Crystal	Space group	System	Theory	Result
monoclinic Cu2GeS3 (010) surface	-	11.2-Å-thick slab	r2SCAN meta-GGA	mean distance to the nearest neighbour 2.228 Å; distance between the film's outermost nuclei 9.824 Å; shortest distance between two atoms 2.174 Å
trigonal Te (0001) surface	-	7.9-Å-thick slab	DFT (PBE)	mean distance to the nearest neighbour 2.724 Å; distance between the film's outermost nuclei 5.153 Å; shortest distance between two atoms 2.724 Å
Nb3MoCN2 (100) surface	#107	10.9-Å-thick slab	r2SCAN meta-GGA	mean distance to the nearest neighbour 2.111 Å; distance between the film's outermost nuclei 9.222 Å; shortest distance between two atoms 2.026 Å
RuNi3 (001) surface	#59	8.6-Å-thick slab	DFT (PBEsol)	mean distance to the nearest neighbour 2.436 Å; distance between the film's outermost nuclei 6.950 Å; shortest distance between two atoms 2.400 Å
Al2PSb (11-20) surface	#160	4.1-Å-thick slab	DFT (PBE)	mean distance to the nearest neighbour 2.398 Å; distance between the film's outermost nuclei 3.018 Å; shortest distance between two atoms 2.309 Å
Ga3AsSb2 (100) surface	#44	4.3-Å-thick slab	DFT (PBE)	mean distance to the nearest neighbour 2.523 Å; distance between the film's outermost nuclei 2.873 Å; shortest distance between two atoms 2.448 Å
MgZnO2 (11-20) surface	#160	6.5-Å-thick slab	DFT (PBE)	mean distance to the nearest neighbour 1.922 Å; distance between the film's outermost nuclei 4.933 Å; shortest distance between two atoms 1.868 Å
HfTa	R-3m	(11-20) surface, 7.6 Å film	DFT (PBEsol)	mean distance to the nearest neighbour 2.867 Å; distance between the film's outermost nuclei 6.115 Å; shortest distance between two atoms 2.729 Å
ScOs2	P63/mmc	(10-10) surface, 8.9 Å film	r2SCAN meta-GGA	mean distance to the nearest neighbour 2.609 Å; distance between the film's outermost nuclei 7.522 Å; shortest distance between two atoms 2.368 Å
CuO (101) surface	#131	5.1-Å-thick slab	DFT (PBE)	mean distance to the nearest neighbour 1.873 Å; distance between the film's outermost nuclei 3.619 Å; shortest distance between two atoms 1.846 Å
GeSiCSn (11-20) surface	#156	5.6-Å-thick slab	DFT (PBEsol)	mean distance to the nearest neighbour 2.045 Å; distance between the film's outermost nuclei 4.667 Å; shortest distance between two atoms 1.769 Å
Cu2O (111) surface	#224	7.2-Å-thick slab	r2SCAN meta-GGA	mean distance to the nearest neighbour 1.838 Å; distance between the film's outermost nuclei 6.163 Å; shortest distance between two atoms 1.820 Å
SbAsI6	R3	sheet, 2 layers	r2SCAN+D3(BJ)	mean distance to the nearest neighbour 2.857 Å; height between the outermost atoms 10.32 Å; mean spacing of the layers 6.868 Å
rutile MgF2 (100) surface	-	4.6-Å-thick slab	DFT (PBEsol)	mean distance to the nearest neighbour 1.920 Å; distance between the film's outermost nuclei 4.194 Å; shortest distance between two atoms 1.906 Å
In6Al	C2/m	(100) surface, 5.8 Å film	DFT (PBE)	mean distance to the nearest neighbour 3.132 Å; distance between the film's outermost nuclei 4.543 Å; shortest distance between two atoms 3.087 Å
TaInSe2 (11-20) surface	#187	10.2-Å-thick slab	DFT (PBEsol)	mean distance to the nearest neighbour 2.633 Å; distance between the film's outermost nuclei 8.700 Å; shortest distance between two atoms 2.442 Å
Sc2Al	-	(10-10) film, about 13 Å thick, with Li for the outermost Sc	DFT (PBEsol)	mean distance to the nearest neighbour 2.837 Å; height between the outermost atoms 11.62 Å; distance from a replaced site to the nearest atom of the rest of the film 2.900 Å
Au6Cu (11-20) surface	#166	7.3-Å-thick slab	DFT (PBE)	mean distance to the nearest neighbour 2.750 Å; distance between the film's outermost nuclei 5.725 Å; shortest distance between two atoms 2.542 Å
BaClBr (100) surface	#129	12.3-Å-thick slab	DFT (PBE)	mean distance to the nearest neighbour 3.109 Å; distance between the film's outermost nuclei 12.15 Å; shortest distance between two atoms 2.948 Å
RuNiSi4	-	(101) film, about 13 Å thick ({111} on the underlying cubic axes), with Al for the outermost Si	DFT (PBEsol)	mean distance to the nearest neighbour 2.317 Å; height between the outermost atoms 11.01 Å; distance from a replaced site to the nearest atom of the rest of the film 2.325 Å
ZrPtGe (110) surface	#216	8.7-Å-thick slab	DFT (PBEsol)	mean distance to the nearest neighbour 2.575 Å; distance between the film's outermost nuclei 6.522 Å; shortest distance between two atoms 2.520 Å
eta2-AlCu	C2/m	(100) surface, 15.9 Å film	DFT (PBE)	mean distance to the nearest neighbour 2.467 Å; distance between the film's outermost nuclei 14.57 Å; shortest distance between two atoms 2.355 Å
CaInAlO4 (11-20) surface	#160	6.8-Å-thick slab	DFT (PBEsol)	mean distance to the nearest neighbour 1.962 Å; distance between the film's outermost nuclei 5.750 Å; shortest distance between two atoms 1.768 Å
Sn (111) surface	#225	8.4-Å-thick slab	DFT (PBE)	mean distance to the nearest neighbour 3.209 Å; distance between the film's outermost nuclei 5.070 Å; shortest distance between two atoms 3.209 Å